compound & symmetry & method & remark & result \\
\hline
tetragonal TaP(103) grown on orthorhombic ScAlN₂(010) [wurtzite (10-10)], fit 3 & - & r2SCAN+rVV10 & - & shortest distance across 1.76 Å; interface dipole 2.68 eV \\
ML WS₂/ZrC(100) & - & r2SCAN+rVV10 with HSE06 band edges & this method failed a lab check: a barrier's change between two contacts, against spectra & electron barrier 0.273 eV; hole barrier 1.79 eV \\
bcc Na(110) grown on Heusler Co₂MnGe(100), fit 4 & - & r2SCAN+rVV10 & - & work of separation 1.16 J/m²; shortest distance across 2.86 Å; contact potential -1.32 eV \\
PtTe₂/GeSe van der Waals heterostructure & - & r2SCAN+rVV10 with HSE06 band edges & - & electron barrier from the lower sheet into the upper -0.727 eV \\
cubic BaZrO₃(100) grown on tetragonal Sr₂TiO₄(001) & - & r2SCAN+rVV10 & - & work of separation 1.29 J/m²; shortest distance across 2.23 Å; interface dipole 1.84 eV \\
D022 niobium trialuminide & - & DFT-r2SCAN & - & bulk modulus 136 GPa \\
Os₃Mg gate electrode on ZrO₂ & - & DFT-r2SCAN & a learned potential made the glass & work function of the parted electrode 3.51 eV; unrelaxed work of separation 3.01 J/m² \\
tetragonal TaO₂(100) grown on fcc Cu(111) & - & r2SCAN+rVV10 & - & work of separation 1.09 J/m²; shortest distance across 2.04 Å; contact potential -0.620 eV \\
orthorhombic InS(010) grown on rhombohedral InGaZnO₄(112̄0) & - & r2SCAN+rVV10 & - & work of separation 1.50 J/m²; shortest distance across 2.17 Å; interface dipole 2.00 eV \\
tetragonal Ba₂ZnN₂(001)/cubic SrTe(100) stack & - & r2SCAN+rVV10 with HSE06 band edges & - & valence offset (film less substrate) 1.66 eV; conduction offset (film less substrate) 0.646 eV \\
ZnSe/ZnS on Zn0.4375Mg0.5625S(110) & - & HSE06 + SOC & - & electron barrier from the first layer into the second -0.0546 eV; hole barrier from the first layer into the second 0.736 eV; calculated first layer's gap 2.33 eV; calculated second layer's gap 3.01 eV \\
monoclinic Ni₃Sn₄(001) grown on cubic TaN(100) & - & r2SCAN+rVV10 & - & work of separation 1.97 J/m²; shortest distance across 1.99 Å; contact potential 1.33 eV \\
zircon-type scandium phosphate & I4₁/amd & DFT-r2SCAN & - & energy of formation -3.16 eV/atom \\
tetragonal CuGaTe₂(110) grown on tetragonal SnF₄(001) & - & r2SCAN+rVV10 & - & work of separation 0.306 J/m²; shortest distance across 2.07 Å; interface dipole -2.33 eV \\
R-3m Bi2Te2Se(0001) on Pmn21 Cu2HgSiS4(010) & - & r2SCAN+rVV10 with HSE06 band edges & - & valence offset (film less substrate) 0.501 eV; conduction offset (film less substrate) -0.843 eV \\
wurtzite-derived Zn₂PN₃(100) grown on cubic AlP(110) & - & r2SCAN+rVV10 & - & work of separation 1.16 J/m²; shortest distance across 1.79 Å; interface dipole -1.23 eV \\